First-principles data

compound & case & method & highest ν$_{harm}$ [cm-1] \\
\hline
[CeF2(H2O)7]²⁺ in aqueous solution & tricapped trigonal prismatic, singlet & B3LYP-D4/C-PCM with no outer waters & 3836 \\
[Sb(C$_3$H$_2$O$_4$)(OH)$_4$]⁻(aq) & octahedral, singlet, ligand bound by 2 carboxyl O; ligand, in any protonation state: malonate & B3LYP-D4/C-PCM with no outer waters & 3773 \\
[Sb(C$_2$H$_3$O$_2$)(OH)$_5$]⁻(aq) & octahedral, singlet, ligand bound by 1 carboxyl O; ligand, in any protonation state: acetate & B3LYP-D4/C-PCM with no outer waters & 3776 \\
aqueous [Ce(NO$_3$)(OH)(H$_2$O)$_6$]²⁺ ion & distorted capped square antiprismatic, singlet, ligand bound by 2 O; ligand, in any protonation state: nitrate & B3LYP-D4/C-PCM with no outer waters & 3828 \\